DFT results

r²SCAN run on ordered Ag2GeTe0.5S2.5 (space group Cm, #8) finished: formation energy = -0.26 eV atom⁻¹
GGA-PBEsol run on Ba3Sr3O2Se4 (space group C2) finished: formation energy = -2.11 eV atom⁻¹